Calculated properties

MoNb₃ in Fm3̄m; r2SCAN; interband ε2 (0.5 eV): 41; interband ε2 (0.75 eV): 22; interband ε2 (1 eV): 21; interband ε2 (1.25 eV): 17; interband ε2 (1.5 eV): 22; interband ε2 (2 eV): 22
Fe₂CaSi₂ in I4/mmm; r2SCAN; interband ε2 (3 eV): 13; interband ε2 (5 eV): 7.2
In₃AuPd₂Sc₃ in P6̄2m; r2SCAN; interband ε2 (3 eV): 13; interband ε2 (5 eV): 7.9
Cu₉Mn₃La₂P₇ in P6̄; r2SCAN; interband ε2 (3 eV): 16; interband ε2 (5 eV): 8.4
Y₅TeS₄ in C2/m; r2SCAN; interband ε2 (3 eV): 2.0; interband ε2 (5 eV): 4.5
Sn₈MgLa₂ in P4/mmm; r2SCAN; interband ε2 (3 eV): 11; interband ε2 (5 eV): 6.1
Cu₂LaGe₂ in P4/nmm; r2SCAN; interband ε2 (0.5 eV): 65; interband ε2 (0.75 eV): 36; interband ε2 (1 eV): 22; interband ε2 (1.25 eV): 17; interband ε2 (1.5 eV): 13; interband ε2 (2 eV): 17
BiRh₂Mg in I4/mmm; r2SCAN; interband ε2 (3 eV): 11; interband ε2 (5 eV): 9.4
Ca₂GeN₂ in P4₂/mbc; r2SCAN; interband ε2 (0.5 eV): 21; interband ε2 (0.75 eV): 7.1; interband ε2 (1 eV): 2.2; interband ε2 (1.25 eV): 0.96; interband ε2 (1.5 eV): 0.81; interband ε2 (2 eV): 1.8
InRhNi₂B in P4/mmm; r2SCAN; interband ε2 (0.5 eV): 23; interband ε2 (0.75 eV): 20; interband ε2 (1 eV): 27; interband ε2 (1.25 eV): 33; interband ε2 (1.5 eV): 27; interband ε2 (2 eV): 15
InCu₅Sc₆ in Cmmm; r2SCAN; interband ε2 (0.5 eV): 74; interband ε2 (0.75 eV): 26; interband ε2 (1 eV): 13; interband ε2 (1.25 eV): 10; interband ε2 (1.5 eV): 10; interband ε2 (2 eV): 9.2
Ru3PdGa4 in Pmmm; r2SCAN; interband ε2 (3 eV): 13; interband ε2 (5 eV): 6.3